Simulation summary

r2SCAN+rVV10 predicts that zinc blende Al0.67Sc0.33N with C on 2.08% of the anion sites and O on 2.08% of the anion sites (zero stress, one Al32Sc16CN46O special quasirandom structure (SQS)) has an effective coordination number of Al of 4.0, an average first-shell bond length of Al of 1.912 Å, an effective coordination number of Sc of 4.0, an average first-shell bond length of Sc of 2.073 Å, an effective coordination number of N of 3.8 and an average first-shell bond length of N of 1.950 Å.
r2SCAN+rVV10 gives zinc blende AlN co-doped with 4.17% Sr and 4.17% Ti on the cation sites (zero stress, one Al44Sr2Ti2N48 special quasirandom structure (SQS)) an effective coordination number of Al of 4.0, an average first-shell bond length of Al of 1.898 Å, an effective coordination number of Ti of 3.9, an average first-shell bond length of Ti of 1.923 Å, an effective coordination number of Sr of 4.0 and an average first-shell bond length of Sr of 2.317 Å.
r2SCAN+rVV10 predicts that AlN, layered hexagonal, buckling suppressed by constraint, cation-site dopants Zn (16.7%) and Hf (16.7%) (in-plane lattice fixed to that of wurtzite (0001) at -1% biaxial strain, one Al32Zn8Hf8N48 special quasirandom structure) has an effective coordination number of Al of 3.3, an average first-shell bond length of Al of 1.817 Å, an effective coordination number of Zn of 3.2, an average first-shell bond length of Zn of 1.913 Å, an effective coordination number of Hf of 4.1 and an average first-shell bond length of Hf of 2.015 Å.
r2SCAN+rVV10 gives rocksalt MgO with 2 substitutional Al_Mg and 1 V_Mg per 16 f.u. (energetically most favorable arrangement found, stress-free cell (I4/mmm)) (remark: not checked against measurements) an effective coordination number of Al of 5.5, a maximum displacement d_max of Al from its ideal site of 0.00 Å and a maximum displacement d_max of O from its ideal site of 0.24 Å.
r2SCAN+rVV10 gives P42/nmc-phase Hf0.5Zr0.5O2 with 6.25% Al and 3.12% Ti cation substitution, compensated by vacancies on 1.56% of the O sites (zero stress, one Zr15Hf14Al2TiO63 special quasirandom structure (SQS)) (remark: the tetragonal cell is distorted, and is tetragonal only on average) an effective coordination number of Al of 4.0, an average first-shell bond length of Al of 1.791 Å, an effective coordination number of Hf of 6.5, an average first-shell bond length of Hf of 2.129 Å, an effective coordination number of Zr of 6.6 and an average first-shell bond length of Zr of 2.143 Å.
r2SCAN+rVV10 predicts that Al0.75Sc0.25N in the sodium chloride structure with Si occupying 2.08% of the cation positions and C occupying 2.08% of the anion positions (zero stress, one Al35Sc12SiCN47 special quasirandom structure (SQS)) has an effective coordination number of Al of 5.9, an average first-shell bond length of Al of 2.055 Å, an effective coordination number of Sc of 5.9, an average first-shell bond length of Sc of 2.155 Å, an effective coordination number of Si of 5.0 and an average first-shell bond length of Si of 1.948 Å.